formula, symmetry, system, functional, remark, result
CO2 adsorbed on Si-terminated TaSi2(10-12), -, -, detailed balance with unit sticking on optB88-vdW//rev-vdW-DF2, "the same calculation in rev-vdW-DF2 missed its lab check on binding energies; the surface itself rearranges; some starts fell apart, so it may be short-lived", base-10 logarithm of the desorption rate constant in s⁻¹ at 200 °C 9.4; base-10 logarithm of the desorption rate constant in s⁻¹ at 300 °C 10.7; base-10 logarithm of the desorption rate constant in s⁻¹ at 400 °C 11.5
amorphous organosilica (SiCOH) with a quarter of its siloxane linkages replaced by Si-CH2-Si (represented by Si32C16O48H32), -, "reaction Si-C + HF → Si-F + H-C of one molecule with one Si-C bond, at one 1.87 Å bond picked for a low product, with the attacked Si bonded to 2 O and 2 C, and the leaving C to 2 H and 2 Si at angles of 107°, 111° and 116° to the bond", PBE0-D3(BJ) on r²SCAN+rVV10 geometries, the same calculation in r2SCAN+rVV10 missed its lab check on reaction energies; the glass is a bond-switching model, reaction energy relative to the gas-phase molecule and the pristine glass (negative = exothermic) -1.61 eV
NiSi2, "Fm-3m, #225", "unsupported nanowire of diameter 0.81 nm with its axis along [110], made, 15 atoms per repeat, as Ni5Si10, 300 K, current along the wire", r2SCAN, "not checked against measurements; magnetic here, unlike the bulk, perhaps spuriously; another spin state competes", ballistic-limit conductance (chemical potential shift Δμ = -0.2 eV) 3.05 G₀; ballistic-limit conductance (chemical potential shift Δμ = -0.1 eV) 3.44 G₀; ballistic-limit conductance (chemical potential shift Δμ = +0.1 eV) 5.27 G₀; ballistic-limit conductance (chemical potential shift Δμ = +0.2 eV) 4.69 G₀
"Zr-substituted Pca2₁ HfO2, 75% of cation sites", -, "stress-free, one quasi-random Zr24Hf8O64 cell, uniform polarization reversal with oxygen crossing the cation planes, through Pbcm", HSE06 on r²SCAN+rVV10 geometries, not checked against measurements, activation barrier for ferroelectric switching 172.5 meV per formula unit
dissociation of adsorbed CH2OH into adsorbed CH2 and OH on the Si-terminated C54 TiSi2(111) surface, -, -, rev-vdW-DF2, not checked against measurements, ΔEr (each adsorbed species calculated separately) -1.12 eV
"thermal ALD of Mo on Mo(110) from Mo((CH3)3CN)2Cl2, then CH3CH2OH", -, "doses: 10 Pa for 2 s then 100 Pa for 10 s, with 5 s purges", a mean-field microkinetic model on RPBE//rev-vdW-DF2 (worse than guessing on published processes), "this model missed its lab check; the model has no sink for the precursor's carbon, so any that stays limits growth; no growth of Mo, with solid C favoured; that may be false, as this functional puts deposition too far uphill; not yet steady", net Mo deposition per ALD cycle at 400 °C 0.00 atoms/nm²
zinc-blende GeSi, "F-43m, #216", "Sr_{Si}, with the pure elements as reservoirs", r²SCAN with HSE06 band edges, not converged with the cell's size; not checked against measurements, formation energy (EF = Eg/2) 2.54 eV; thermodynamically stable charge state at EF = E_VBM + Eg/2 0.00 e
m-HfO2, -, "V_{Hf}, net spin 1 μB at charge +1 and 0 μB at charge 0", HISS, "the same atoms are lower as another defect; such barriers missed their lab check, and real ones can be far lower", "Eb,n (classical, CC diagram, q = +1 before capture) 2.23 eV; Marcus-theory energy barrier to electron capture, initial charge +1 2.49 eV"
the reaction Ru(acac)3* → Ru(acac)2* + acac* on Ru/Si-terminated CsCl-type RuSi(110), -, acac: acetylacetonate, rev-vdW-DF2, DFT didn't follow the whole path, "Ru-O separation at the saddle point for the dissociating bond 2.06 Å; ν‡ (magnitude of the imaginary frequency, fixed slab) 98 cm^-1; net Bader charge of the adsorbate at the transition state -0.42 e; change in forward activation energy on including zero-point energy -0.02 eV"
"Cu2O(100) model of the Cu native oxide, with 5.6 bridging OH sites per nm²", -, "bis(ethylcyclopentadienyl)ruthenium adsorbed on a full inhibitor layer of butanethiol (bound by BuSH + OH* → C4H9S* + H2O; 5.6 per nm²), 1.43 nm² cell, gas at 10 Pa", transition-state theory on r²SCAN+rVV10, not checked against measurements; crowded by its periodic images; with estimated vibrations, "log10(equilibrium coverage) of the molecularly adsorbed species at 250 °C, as a fraction of sites and with reactions neglected -10.1"
amorphous SiO2 with 4.1 OH/nm², -, "reaction O-H* + O-ZnMe* → (O)2Zn* + CH4 (later ligand exchange; following O-H* + ZnMe2 → O-ZnMe* + CH4; the grafted Zn is bonded to one O of the surface), 1.45 nm² cell", HSE06-D3(BJ)//r²SCAN+rVV10, not checked against measurements; one patch of a glass that a learned potential made, reaction energy to separated products at the most favorable site found 0.14 eV
bixbyite Sc2O3, -, "V_{Sc}, in its lowest form at each charge", DD-r²SCAN, not checked against measurements, "relaxation volume (charge state -3, electron reservoir at the VBM) 10.0 Å3; relaxation volume of the defect with charge -3, electron chemical potential at the CBM 6.1 Å3; linear strain dependence of the formation energy under in-plane biaxial tension on (001), defect charge -3, Fermi level pinned at the valence band edge -133 meV/%; strain sensitivity of the defect formation energy under [110] uniaxial tensile stress, signed minimum over orientations (q = -3, Fermi level at VBM) -88 meV/%; maximum strain derivative of the defect formation energy over orientations, uniaxial tension along [110], charge state -3, Fermi level at the VBM -15 meV/%"
gas-phase dissociative ionization e⁻ + InMe2(OH2) → InMe2⁺ + H2O + 2 e⁻, -, -, r²SCAN-D4//ωB97X-D3(BJ), not checked against measurements, reaction threshold energy from thermochemistry at 0 K 6.22 eV
"aqueous cleavage of the Si-C bond of Si(OH)3-CH2NH2 (a cluster model of a low-k film, as made or after a plasma) by acid hydrolysis with H3O⁺", -, "3 further explicit waters, etchant at 1 mol/L, associative path", r²SCAN-D4/SMD//B3LYP-D4, this method missed its lab check, Gibbs energy of activation at 25 °C taken as the largest increase from the reactants or any preceding minimum 151.7 kJ mol⁻¹; log10 of the Eyring rate constant per bond (s⁻¹) at 25 °C and 1 M etchant -13.8
otherwise H-saturated Si(001)(2×1), -, "reaction GeH3* → GeH* + H2(g) (elimination from an adsorbed fragment; the group's H leaves with one of its own H atoms) at the two atoms of one dimer (Si-GeH3 and Si-H), 2.36 nm² cell", transition-state theory on RPBE//r²SCAN+rVV10, not checked against measurements; a higher saddle may lie on the way; the surface rearranged as it relaxed, log10[k(400 °C)/s⁻¹] 1.5; log10[k(600 °C)/s⁻¹] 4.1; log10[k(800 °C)/s⁻¹] 5.8; log10[k(1000 °C)/s⁻¹] 7.0
clean tungsten (110) versus OH-terminated amorphous SiO2 (4.1 OH/nm²), -, "initial uptake of WCl5 after the inhibitor acetylacetone (enol) (100 Pa; a layer with a one-molecule gap in each cell wherever it stays), precursor at 10 Pa", transition-state theory on optB88-vdW//r²SCAN+rVV10 (no better than guessing on published processes), "r2SCAN+rVV10 missed its lab check on sticking probabilities; first steps on ideal surfaces, not a film's selectivity; one patch of a glass that a learned potential made; the slab has a lower form; this approach missed its lab check on selectivity; uptake on W(110) may be too high", log10 of the uptake rate ratio of W(110) to SiO2 at 250 °C 0.1; log10 of the uptake rate ratio of W(110) to SiO2 at 400 °C 0.7; log10 of the uptake rate ratio of W(110) to SiO2 at 550 °C 1.2
2H-WSe2, -, Pb_{W}, DD-RSH-CAM, -, distance between Pb and its nearest neighbor Se in the -2 charge state 2.69 Å; magnitude of the Pb displacement from its lattice site for defect charge -2 0.22 Å
"w-GaN with 33.3% Sc on the cation sublattice, ordered as complete columns parallel to c", -, "stress-free, Ga32Sc16N48 cell", HSE06, this method missed its lab check, calculated electronic band gap (counting any defect levels) 3.77 eV
"fluorinated monoclinic ZrO2(001), with 7.5 bridging F per nm²", -, "recoil ejection of F from the surface, kick along the outward normal to the F atom, which has 2 F-Zr bonds to the surface and is outermost, 1.07 nm² cell at 0 K", r²SCAN molecular dynamics, "not checked against measurements; the fragment may still share charge with the slab where its flight was stopped; from the kinematics of one elastic head-on hit from behind, so not a sputtering threshold", minimum He ion energy needed to transfer the threshold recoil energy 14.0 eV; minimum Ne ion energy needed to transfer the threshold recoil energy 8.03 eV; minimum Ar ion energy needed to transfer the threshold recoil energy 9.19 eV; minimum Kr ion energy needed to transfer the threshold recoil energy 13.3 eV; minimum Xe ion energy needed to transfer the threshold recoil energy 18.2 eV; electron energy Ee required to produce the threshold recoil in a head-on elastic collision 65.3 keV
the gas-phase reaction [Ca(OMe)2]2 → 2 Ca(OMe)2, -, -, PBE0-D3(BJ), not checked against measurements, "enthalpy of dissociation at 298 K 231.2 kJ mol⁻¹; reaction entropy change at 298 K, 1 bar 145 J/(mol K)"
bare amorphous InGaZnO4, -, "C atom (bonded to 3 H and O) of intact adsorbed MeOH, coverage 0.86 per nm²", r²SCAN+rVV10, "one small patch, and a learned potential made the glass", d(C–H) 1.09 Å; d(C–O) 1.44 Å; z − z(top heavy atom of the adsorbate-free surface) 1.3 Å
conversion of the ring species cyclo[C(CHCH3)CHCHCHCH]* to cyclo[C(CHCH2)CHCHCHCH]* with release of H* onto Ru(0001), -, -, RPBE//rev-vdW-DF2, not checked against measurements, ΔEr (each adsorbed species calculated separately) -0.18 eV
Nd-substituted polar orthorhombic Hf0.5Zr0.5O2 with Nd on 12.5% of cation sites and 3.12% of the O sites vacant to compensate it, -, "stress-free, one quasi-random Hf14Zr14Nd4O62 cell, single domain, axis 1 the long one and 3 along the polarization as counted from fluorite", r2SCAN, not checked against measurements, "d33 -1.2 pm/V; d31 -0.4 pm/V; d32 -2.7 pm/V; d15 1.5 pm/V; d24 9.3 pm/V; piezoelectric strain coefficient d33,f of a laterally clamped film, along c -2.25 pm/V"
Al, "Fm-3m, #225", "B step edge (close-packed, triangular microfacet) on the (111) face, unreconstructed, one layer high, from the vicinal (553) surface with terraces 10.7 Å wide", PBEsol, the same calculation in r2SCAN+rVV10 missed its lab check, formation energy per step-edge period 257 meV; step energy per unit length 90.6 meV/Å
a-InGaZnO (In:Ga:Zn = 3:1:1), -, "O atom (bonded to 3 In; 3.80 Å from the defect) at an O vacancy (charge +2; the missing O was bonded to 3 In; nearest metals In at 2.1 Å, In at 2.2 Å, In at 2.3 Å, In at 3.2 Å and In at 3.3 Å)", HSE06 on r²SCAN geometries, such values missed their lab check; a learned potential made the glass, ¹⁷O quadrupolar coupling constant C_Q 5.74 MHz
reaction Mo((CH3)3CN)(N(CH3)2)2* → Mo((CH3)3CN)(N(CH3)2)* + N(CH3)2* on Si-terminated tetragonal MoSi2(112), -, -, RPBE//rev-vdW-DF2, "the barrier may be too low, as DFT didn't follow the whole path", transition-state energy relative to the adsorbed reactant 0.12 eV
gas-phase dissociative electron attachment e⁻ + MoMeCl → MoMe + Cl⁻, -, -, CCSD(T)//ωB97X-D3(BJ), not checked against measurements, reaction threshold energy from thermochemistry at 0 K 0.48 eV
"Si2N2O (amorphous surface, NH2: 1.7 nm⁻², OH: 3.4 nm⁻², NH: 3.4 nm⁻²)", -, "band of the Si-O stretch of OH bonded to Si (the lower in wavenumber of 2 such; 2 modes per cell), 1.2 nm² cell", PBEsol, "one small patch, and a learned potential made the glass", mean bond distance of the stretching bonds 1.641 Å
bare W(110), -, "reaction Hf(NMe2)4 → Hf(NMe2)3* + NMe2* (Hf(NMe2)4 = tetrakis(dimethylamido)hafnium) at a full inhibitor layer of HCOOH (bound by HCOOH → CHO2* + ½ H2; 7.4 per nm²), 1.48 nm² cell", r²SCAN+rVV10, "not checked against measurements; from a constrained structure, not a true saddle; the inhibitors move aside, over an unknown barrier", "transition-state level, with the zero of energy at the separated reactants 2.50 eV; transition-state energy relative to the adsorbed state 3.72 eV; change in transition-state energy on inhibition, inhibited minus uninhibited, most favourable site on each surface 6.09 eV"
amorphous In-Ga-Zn oxide (In:Ga:Zn = 4:1:1), -, "O atom (neighbours Zn at 1.97 Å (which has 4 O), In at 2.16 Å (5 O), In at 2.21 Å (4 O), In at 2.29 Å (6 O); 2.87 Å from the defect) at an O vacancy (charge +1; the missing O was bonded to 3 In and 2 Zn; nearest metals In at 2.4 Å, Zn at 2.4 Å, In at 2.5 Å, Zn at 2.5 Å and In at 2.6 Å)", LAK on r²SCAN geometries, not checked against measurements; a learned potential made the glass; it may ionize in a larger cell; this form is never the stable one in HSE06, contact hyperfine parameter for O-17 -73.1 MHz; oxygen-17 principal hyperfine parameter A of smallest magnitude -62.4 MHz; ¹⁷O HFC tensor principal value of intermediate magnitude -62.9 MHz; largest-magnitude principal value of the ¹⁷O hyperfine tensor -94.1 MHz
MgF2(110), -, "ligand transfer F* + Si(CH3)4 → CH3* + SiF(CH3)3, which hands CH3 to a top Mg atom (originally bonded to 5 F), 1.58 nm² cell", rev-vdW-DF2//r²SCAN+rVV10, not checked against measurements, adsorption energy of the unreacted molecule (negative = exothermic) -0.74 eV; energy of the adsorbed product state with respect to the separated reactants 1.05 eV
amorphous Ga2O3, -, "O atom (bonded to 3 Ga; 3.94 Å from the defect) at an O vacancy (charge 0; the missing O was bonded to 3 Ga; nearest metals Ga at 1.5 Å, Ga at 1.7 Å, Ga at 2.0 Å, Ga at 2.8 Å and Ga at 3.1 Å)", HSE06 on r²SCAN geometries, such values missed their lab check; a learned potential made the glass, ¹⁷O quadrupolar coupling constant C_Q 6.22 MHz